{"compound": "FeBaO₃", "space_group": "Pm3̄m", "method": "LDA+U", "density of states within about 0.2 eV of the Fermi level [states/eV per atom]": 0.189, "spin polarisation near the Fermi level [%]": 56.04, "largest spin moment on one atom [μB]": 3.635}
{"compound": "Al2TeSe", "space_group": "C2", "method": "rMS-RPBEl", "energy of formation [eV/atom]": -0.2}